Calculated properties

CdCu [P4/mmm] by HISS+SOC → density of states within about 0.2 eV of the Fermi level 0.207 states/eV per atom, mean Fermi velocity 16.89 10⁵ m/s
CoPt8 [I4/mmm] by DFT-PBEsol → spin polarisation near the Fermi level -33.01 %, shear modulus (Hill average) 95.50 GPa, Young's modulus (Hill average) 257.2 GPa, elastic constant C11 418.1 GPa, elastic constant C12 185.5 GPa, elastic constant C13 234.0 GPa
Ti2ZnAl3 [Cmmm] by DFT-r2SCAN → density of states within about 0.2 eV of the Fermi level 0.456 states/eV per atom, Drude plasma energy (mean over directions) 4.164 eV, resistivity times mean free path, ρλ (mean over directions) 14.40 10⁻¹⁶ Ω m²
Cd3BiClI2 [Pm] by MACE-MPA-0 (machine-learned potential) (remark: doubtful: it relaxed to a cell whose proportions differ from the given one's by over 8%) → lowest optical phonon at the zone centre (negative if imaginary) 15.32 cm⁻¹
Ba2CaAu [Amm2] by DFT-HSE06 → calculated band gap 0.00 eV
Tl2PdHgBr6 [C2/m] by mBEEF (remark: doubtful: it includes the strain energy of another functional's geometry) → formation energy -0.76 eV/atom
Na2SrSnI6 [R3] by DSH → calculated smallest direct gap 4.619 eV
BaSrAl4S4Se4 [C222], pressure: 4 GPa by DFT-HSE06 → volume 24.1 Å³/atom
infinite-layer SrCuO2 [P4/mmm], +2.25% [100] uniaxial strain by DFT-r2SCAN → lattice constant c 3.440 Å, density 5.723 g/cm³, mean distance to the nearest neighbour 2.114 Å, shortest distance from Cu to its first shell of neighbours 1.934 Å, longest distance from Cu to its first shell of neighbours 1.997 Å, mean transverse strain -0.614 % [measured: unstrained SrCuO2 (Cmcm): density = 5.32 g/cm³ (single crystal, X-ray density); unstrained SrCuO2 (tetragonal, P4/mmm): a = 3.93, c = 3.43 Å]
La2Rh2AlSi [P4mm] by LDA (VWN) → calculated band gap 0.00 eV
In2AlN3 [P-3m1], pressure: 6 GPa by DD-r2SCANH → calculated smallest direct gap 2.739 eV
Cs2Sr2PBi [P4mm], under biaxial strain of +3% in the (100) plane, other dimensions fixed by DFT-r2SCAN → lowest optical phonon at the zone centre (negative if imaginary) 18.57 cm⁻¹
LaLuS2 [R-3m] by SOGGA → density of states within about 0.2 eV of the Fermi level 0.446 states/eV per atom, mean Fermi velocity 6.212 10⁵ m/s, Drude plasma energy (mean over directions) 5.120 eV, Drude plasma energy (in the basal plane) 5.199 eV, Drude plasma energy (along c) 4.958 eV, resistivity times mean free path, ρλ (mean over directions) 14.49 10⁻¹⁶ Ω m²
cadmium indium sulfide [I-42m], +1.5% shear, axes [001] and [100] by HLE17 → calculated band gap 2.10 eV [measured: unstrained CdIn2S4 (spinel, Fd-3m): band gap = 2.3 eV]
Pb2SnCl6 [R-3m] by DFT-HSE06 → calculated smallest direct gap 3.752 eV
ordered ZnS0.25Te0.75 [P3m1] by DFT-r2SCAN → volume 26.3 Å³/atom